{"compound": "MgFe2(10-10) surface", "space_group": "P63/mmc, #194", "system": "8.3 Å film", "method": "WC", "density of electronic states g(E) within roughly 0.2 eV on either side of the Fermi level [states/eV per atom]": 0.930, "spin polarization P close to the Fermi level [%]": -46.12, "largest atomic spin magnetic moment [μ_B]": 2.910}
{"compound": "Zr2Al3(110) surface", "space_group": "P4/m, #83", "system": "9.4 Å film", "method": "r²SCAN+D3(BJ)", "density of electronic states g(E) within roughly 0.2 eV on either side of the Fermi level [states/eV per atom]": 0.696}
{"compound": "LaTiGe(100) surface", "space_group": "P4/nmm, #129", "system": "4.1 Å film", "method": "PBEsol+SOC", "density of electronic states g(E) within roughly 0.2 eV on either side of the Fermi level [states/eV per atom]": 0.947, "largest atomic spin magnetic moment [μ_B]": 0.718, "magnitude of the largest atomic orbital magnetic moment [μ_B]": 0.015}
{"compound": "Sc8Ta(001) surface", "space_group": "I4/mmm, #139", "system": "4.5 Å film", "method": "r2SCAN meta-GGA", "density of electronic states g(E) within roughly 0.2 eV on either side of the Fermi level [states/eV per atom]": 1.985}
{"compound": "Y4Al2O", "space_group": "I4/mmm", "system": "(100) surface, 4.5 Å film", "method": "DFT-LDA", "density of electronic states g(E) within roughly 0.2 eV on either side of the Fermi level [states/eV per atom]": 0.957}
{"compound": "ScZr8", "space_group": "P6/mmm, #191", "method": "r2SCAN meta-GGA", "density of electronic states g(E) within roughly 0.2 eV on either side of the Fermi level [states/eV per atom]": 0.583}
{"compound": "Sr2Cu", "space_group": "I4/mcm", "method": "DFT (PBEsol)", "density of electronic states g(E) within roughly 0.2 eV on either side of the Fermi level [states/eV per atom]": 0.840, "shear modulus (VRH average) [GPa]": 11.01, "isotropic Young's modulus in the Voigt–Reuss–Hill (VRH) scheme [GPa]": 28.44, "elastic tensor component C11 [GPa]": 43.62, "elastic tensor component C12 [GPa]": 12.25, "elastic tensor component C13 [GPa]": 13.77}
{"compound": "Ta5Pt", "space_group": "C2/m, #12", "method": "DFT (PBEsol)", "density of electronic states g(E) within roughly 0.2 eV on either side of the Fermi level [states/eV per atom]": 0.660, "shear modulus (VRH average) [GPa]": 82.60, "isotropic Young's modulus in the Voigt–Reuss–Hill (VRH) scheme [GPa]": 221.3, "isotropic Poisson ratio (VRH)": 0.340, "longitudinal sound velocity v_l (polycrystalline) [km s⁻¹]": 4.378, "shear sound speed (polycrystalline) [km s⁻¹]": 2.157}
{"compound": "BaGa2Si2", "space_group": "Cmcm", "system": "(100) surface, 8.5 Å film", "method": "r²SCAN+SOC", "density of electronic states g(E) within roughly 0.2 eV on either side of the Fermi level [states/eV per atom]": 0.203}
{"compound": "Ga2Sn2Bi(101) surface", "space_group": "I4/mmm, #139", "system": "11.2 Å film", "method": "DFT (PBEsol)", "density of electronic states g(E) within roughly 0.2 eV on either side of the Fermi level [states/eV per atom]": 0.520}
{"compound": "Sc4Ir3Ag(11-20) surface", "space_group": "R-3m, #166", "system": "4.6 Å film", "method": "DFT (PBEsol)", "remark": "doubtful", "density of electronic states g(E) within roughly 0.2 eV on either side of the Fermi level [states/eV per atom]": 0.604}
{"compound": "Zr4Se3Te5", "space_group": "Pm", "system": "sheet, 2 layers", "method": "DFT-LDA", "density of electronic states g(E) within roughly 0.2 eV on either side of the Fermi level [states/eV per atom]": 0.224}
{"compound": "La4RhPd(101) surface", "space_group": "P4/mcc, #124", "system": "7.1 Å film", "method": "r2SCAN meta-GGA", "density of electronic states g(E) within roughly 0.2 eV on either side of the Fermi level [states/eV per atom]": 1.140}
{"compound": "TiIrAl2", "space_group": "I-4m2", "system": "(100) surface, 5.8 Å film", "method": "vdW-DF-cx", "density of electronic states g(E) within roughly 0.2 eV on either side of the Fermi level [states/eV per atom]": 0.673}
{"compound": "Sr3PdSn3Bi2(10-10) surface", "space_group": "P-62m, #189", "system": "7.1 Å film", "method": "BEEF-vdW", "density of electronic states g(E) within roughly 0.2 eV on either side of the Fermi level [states/eV per atom]": 0.274}
{"compound": "AuIn8Bi2", "system": "(100) slab, about 8 Å thick (on the ordered crystal's own axes)", "method": "r2SCAN meta-GGA", "remark": "doubtful", "density of electronic states g(E) within roughly 0.2 eV on either side of the Fermi level [states/eV per atom]": 0.509}
{"compound": "PdAu2Zn6(001) surface", "space_group": "C2/m, #12", "system": "7.8 Å film", "method": "r2SCAN meta-GGA", "density of electronic states g(E) within roughly 0.2 eV on either side of the Fermi level [states/eV per atom]": 0.287}
{"compound": "Fe8Al2Si", "space_group": "C2/m", "system": "(001) surface, 5.3 Å film", "method": "DFT (PBEsol)", "density of electronic states g(E) within roughly 0.2 eV on either side of the Fermi level [states/eV per atom]": 0.782, "spin polarization P close to the Fermi level [%]": -29.33, "largest atomic spin magnetic moment [μ_B]": 2.792}
{"compound": "Hf4ZrC2N3(100) surface", "space_group": "C2/m, #12", "system": "9.3 Å film", "method": "HSE06 hybrid DFT", "density of electronic states g(E) within roughly 0.2 eV on either side of the Fermi level [states/eV per atom]": 0.260}
{"compound": "TaRu6Ga5(010) surface", "space_group": "Cmmm, #65", "system": "12.8 Å film", "method": "DFT (PBEsol)", "density of electronic states g(E) within roughly 0.2 eV on either side of the Fermi level [states/eV per atom]": 0.872}
{"compound": "SrZn2AlSi(100) surface", "space_group": "I4mm, #107", "system": "10.6 Å film", "method": "DFT (PBEsol)", "density of electronic states g(E) within roughly 0.2 eV on either side of the Fermi level [states/eV per atom]": 0.312}
{"compound": "Ba4Sr2Ca3(100) surface", "space_group": "C2/m, #12", "system": "9.4 Å film", "method": "MS1", "remark": "doubtful", "density of electronic states g(E) within roughly 0.2 eV on either side of the Fermi level [states/eV per atom]": 1.560}
{"compound": "ZrPtGe(11-20) surface", "space_group": "P63mc, #186", "system": "6.4 Å film", "method": "optPBE-vdW", "density of electronic states g(E) within roughly 0.2 eV on either side of the Fermi level [states/eV per atom]": 0.833}
{"compound": "RhIn2", "space_group": "P-62m, #189", "method": "r2SCAN meta-GGA", "density of electronic states g(E) within roughly 0.2 eV on either side of the Fermi level [states/eV per atom]": 0.284}
{"compound": "Ca5Pd4Ag", "space_group": "P4/mmm", "system": "(101) surface, 13.7 Å film", "method": "DFT (PBEsol)", "remark": "doubtful", "density of electronic states g(E) within roughly 0.2 eV on either side of the Fermi level [states/eV per atom]": 0.498}
{"compound": "LaCuIn2(001) surface", "space_group": "Cmcm, #63", "system": "10.9 Å film", "method": "HSE06 hybrid DFT", "density of electronic states g(E) within roughly 0.2 eV on either side of the Fermi level [states/eV per atom]": 0.538}
{"compound": "MgNbCo2(110) surface", "space_group": "Fm-3m, #225", "system": "6.3 Å film", "method": "DFT-LDA", "density of electronic states g(E) within roughly 0.2 eV on either side of the Fermi level [states/eV per atom]": 1.005, "largest atomic spin magnetic moment [μ_B]": 0.000}
{"compound": "IrPt2B2", "space_group": "C2/m", "method": "SCAN+rVV10", "density of electronic states g(E) within roughly 0.2 eV on either side of the Fermi level [states/eV per atom]": 0.279}
{"compound": "Ca6Pd5Ag(010) surface", "space_group": "Cmmm, #65", "system": "7.4 Å film", "method": "r2SCAN meta-GGA", "remark": "doubtful", "density of electronic states g(E) within roughly 0.2 eV on either side of the Fermi level [states/eV per atom]": 0.311}
{"compound": "Ca3PdIn3Sn2", "space_group": "P-62m", "system": "(10-10) surface, 6.5 Å film", "method": "rev-vdW-DF2", "density of electronic states g(E) within roughly 0.2 eV on either side of the Fermi level [states/eV per atom]": 0.909}
{"compound": "Zr2MnCu", "space_group": "P4/mmm", "method": "PBEsol+SOC", "density of electronic states g(E) within roughly 0.2 eV on either side of the Fermi level [states/eV per atom]": 0.914}
{"compound": "NbAu2", "space_group": "Cmcm", "method": "DFT-LDA", "density of electronic states g(E) within roughly 0.2 eV on either side of the Fermi level [states/eV per atom]": 0.588}